Calculations on interstitial hydrogen in amorphous indium tungsten zinc oxide (In:W:Zn = 3:1:2) (Fermi level at the conduction band minimum, against ½H2) with hybrid DFT (HSE06) (remark: a learned potential made the glass; not checked against measurements; single trapped electrons weren't searched, and may be lower in hybrids) yield a σ(E_f) at the most stable site across samples, q = +1 of 0.19 eV and a σ(E_f) across samples (lowest-energy site, q = -1, only the hydride for q = -1) of 0.18 eV.

With HISS, we obtain for an O vacancy in amorphous Ga-Zn oxide (Ga:Zn = 1:5) (Fermi level at the conduction band minimum, against ½O2) (remark: a learned potential made the glass; not checked against measurements) a σ(E_f) at the most stable site across samples, q = +2 of 0.41 eV.